[r2SCAN+rVV10] ZrPdSi (Pnma), Mn substituting for Pd, 1 in 8: net magnetic moment of the simulation cell (spin only) = 3.049 Bohr magnetons, maximum local spin moment = 3.363 Bohr magnetons
[HSE12s] cubic Au1 Cu1 Rh1 Zn1 (F-43m, No. 216), (110) facet, film 4.3 angstroms in thickness: density of states within about 0.2 eV of the Fermi energy = 0.321 states/eV per atom